Calculations on Zr₃Cu₄Ge₂ in P-62m, no. 189 with r2SCAN+rVV10 yield a B0 of 150 GPa.
Calculations on CaMg₂Si₂ in P4/mmm, no. 123 with r2SCAN yield a B0 of 59 GPa.